Computed values

The reaction HfCp(OMe)3 → C8H13HfO3* + H* (by C-H scission; HfCp(OMe)3 = (cyclopentadienyl)trimethoxohafnium) on bare Co(0001) (0.84 nm² cell) was studied in optB88-vdW//r²SCAN+rVV10 (remark: r2SCAN+rVV10 missed its lab check on barriers; crowded by its periodic images), where its reaction barrier from the adsorbed state equals 0.72 eV and its apparent activation energy relative to the separated reactants equals -1.02 eV.
The ligand transfer F* + BCl3 → Cl* + BFCl2, which hands Cl to a top Sc atom (originally bonded to 5 F) on ScF3(100) at its fivefold site (1.62 nm² cell) was studied in HSE06-D3(BJ)//r²SCAN+rVV10 (remark: r2SCAN+rVV10 missed its lab check on barriers; a higher saddle may lie on the way; a lower path may exist), where its energy barrier from the adsorbed state equals 0.33 eV and its overall activation energy with desorption included, taken as the largest climb from any state to a later one equals 1.22 eV.
The reaction N-H* + TiI4 → N-TiI3* + HI on amorphous Si3N4 film surface with NH2 and NH site densities of 4.3 and 4.3 nm⁻², respectively (1.16 nm² supercell) was studied in rev-vdW-DF2//r²SCAN+rVV10 (remark: r2SCAN+rVV10 missed its lab check on barriers; its edge-sharing tetrahedra may be unusually reactive; one patch of a glass that a learned potential made; the slab has a lower form), where its reaction barrier from the adsorbed state equals 0.47 eV, its apparent activation energy relative to the separated reactants equals -0.64 eV and its largest barrier from a minimum on the path itself equals 0.77 eV.
The reaction H* + H* → H2(g) (recombinative desorption; both atoms leave one Si atom) with both atoms from the first of two neighbouring top atoms that aren't dimerised (SiH-H and SiH-H) on H-terminated Si(001)-(2×1) (2.36 nm² surface cell) was studied in rev-vdW-DF2//r²SCAN+rVV10 (remark: r2SCAN+rVV10 missed its lab check on barriers), where its forward activation energy equals 1.85 eV and its reverse barrier from the adsorbed products equals 0.13 eV.
Within HSE06-D3(BJ)//r²SCAN+rVV10, the reaction H2(g) + C2H5* → H* + C2H6(g) (exchange with a surface group; the molecule's H atom bonds to the surface group's C atom, and the rest of the molecule stays on the surface) at a surface Ga atom on otherwise bare GaN(11-20) (H on an adjacent N, 1.14 nm² surface cell) (remark: not checked against measurements) is found to have an energy barrier measured from the adsorbed state of 1.63 eV, a TS energy vs. separated reactants of 1.46 eV, a reverse barrier from the adsorbed products of 1.92 eV and an overall reaction barrier, maximum energy rise from any state to a subsequent state, including product desorption of 1.63 eV.
Within RPBE//r²SCAN+rVV10, the reaction Ru(chd)(CO)3 → C9H7O3Ru* + H* (by C-H scission; Ru(chd)(CO)3 = tricarbonyl(1,3-cyclohexadiene)ruthenium) on clean C54-TiSi2(001) surface (1.57 nm² supercell) (remark: r2SCAN+rVV10 missed its lab check on barriers; includes a rearrangement of the surface; the adsorbed molecule has a nearly broken bond; the slab has a lower form) is found to have a reaction barrier from the adsorbed state of 0.95 eV.
Within rev-vdW-DF2//r²SCAN+rVV10, the reaction H* + H* → H2(g) (recombinative desorption) at the two atoms of the upper terrace's last dimer (Ge-H and Ge-H) on H-covered Si(001)-2×1 with rebonded SB steps (4.73 nm² cell) (remark: r2SCAN+rVV10 missed its lab check on barriers) is found to have a forward activation energy of 1.79 eV and a reverse barrier from the adsorbed products of 0.73 eV.
Within RPBE//r²SCAN+rVV10, the reaction Zn (adatom) + Al (top layer) → Zn (top layer) + Al (adatom) (an adatom's exchange into the top layer) on bare AlAs(110) (1.36 nm² surface cell) (remark: not checked against measurements) is found to have a forward activation energy of 1.51 eV and a barrier for the reverse reaction of 0.63 eV.
The reaction Si-O + H2O → Si-OH + H-O of one molecule with one Si-O bond in amorphous Al2SiO5 (at one 1.57 Å bond picked for a low transition state, with the attacked Si bonded to 4 O, and the leaving O to 1 Si and 1 Al at an angle of 147° to the bond) was studied in r²SCAN on r²SCAN+rVV10 geometries (remark: barely checked against measurements; a learned potential made the glass; other bonds change too; probably about 0.2 eV too low, to judge by coupled cluster on molecules; the search is unsure in glasses with a metal; includes the molecule's move from another atom, where it may react more easily; the attacked bond doesn't fully break), where its activation energy Ea from the lowest-energy pre-reaction state at the bond equals 0.68 eV.
Within optB88-vdW//r²SCAN+rVV10, the reaction Hf(MeCp)2Me(OMe) → C14H19HfO* + H* (by C-H scission; Hf(MeCp)2Me(OMe) = methoxo(methyl)bis(methylcyclopentadienyl)hafnium) on pristine Cu(111) (1.48 nm² supercell) (remark: r2SCAN+rVV10 missed its lab check on barriers) is found to have a reaction barrier from the adsorbed state of 1.42 eV and an apparent activation energy relative to the separated reactants of 0.34 eV.
Within ωB97M-V//r²SCAN+rVV10, the reaction O-ZrCl3* + H2O → O-ZrCl2(OH)* + HCl (co-reactant's ligand exchange; following O-H* + ZrCl4 → O-ZrCl3* + HCl; the grafted Zr is bonded to one O and one OH of the surface) on α-cristobalite SiO2(101) terminated by 4.9 non-geminal single silanol groups per nm² (1.63 nm² surface cell) (remark: r2SCAN+rVV10 missed its lab check on barriers) is found to have an energy barrier measured from the adsorbed state of 1.01 eV, a TS energy vs. separated reactants of 0.02 eV, a reverse barrier from the adsorbed products of 0.03 eV and an overall reaction barrier, maximum energy rise from any state to a subsequent state, including product desorption of 1.26 eV.
The reaction PH3(g) → PH2* + H* (dissociative adsorption) at the two atoms of one dimer (bare Ge and bare Ge) on otherwise Cl-covered Ge(001)-2×1 (2.56 nm² cell) was studied in HSE06-D3(BJ)//r²SCAN+rVV10 with a ωB97M-V cluster correction (remark: r2SCAN+rVV10 missed its lab check on barriers), where its energy barrier measured from the adsorbed state equals 1.40 eV, its TS energy vs. separated reactants equals -0.12 eV and its barrier for the reverse reaction equals 1.70 eV.
The reaction O-H* + SiMe3(OMe) → O-SiMe3* + MeOH (SiMe3(OMe) = methoxytrimethylsilane) on amorphous Al2O3 surface with an OH density of 7.2 nm⁻² (1.11 nm² supercell) was studied in r²SCAN+rVV10 (remark: this method missed its lab check on barriers; crowded by its periodic images; one patch of a glass that a learned potential made; the slab has a lower form), where its reaction barrier from the adsorbed state equals 1.34 eV and its apparent activation energy relative to the separated reactants equals 0.15 eV.
Within rev-vdW-DF2//r²SCAN+rVV10, the reaction SiMe3(NHSiMe3) → Si2C5H16N* + CH3* (SiMe3(NHSiMe3) = hexamethyldisilazane) on pristine W(110) (1.13 nm² supercell) (remark: r2SCAN+rVV10 missed its lab check on barriers) is found to have a reaction barrier from the adsorbed state of 0.50 eV and an apparent activation energy relative to the separated reactants of -0.24 eV.
The reaction NH3(g) + H* → NH2* + H2(g) (exchange with a surface group; the molecule's H atom bonds to the surface group's H atom, and the rest of the molecule stays on the surface) at a surface Al atom on otherwise clean AlN(11-20) (1.07 nm² cell) was studied in rev-vdW-DF2//r²SCAN+rVV10 (remark: not checked against measurements; a higher saddle may lie on the way; the barrier may be largely the molecule's release from another site), where its energy barrier measured from the adsorbed state equals 1.63 eV, its TS energy vs. separated reactants equals -0.38 eV and its reverse barrier from the adsorbed products equals 0.59 eV.
The reaction Si-O + HF → Si-F + H-O of one molecule with one Si-O bond in Zn2SiO4 in the amorphous state (at a 1.65 Å scissile bond chosen as representative, where the attacked silicon has 4 O ligands and the leaving oxygen binds 1 Si and 2 Zn at 117° and 134° to the bond) was studied in rev-vdW-DF2 on r²SCAN+rVV10 geometries (remark: barely checked against measurements; a learned potential made the glass; other bonds change too; probably about 0.2 eV too low, to judge by coupled cluster on molecules; the search is unsure in glasses with a metal; the highest of 3 saddles; includes the molecule's move from another atom, where it may react more easily), where its activation energy Ea from the lowest-energy pre-reaction state at the bond equals 0.89 eV.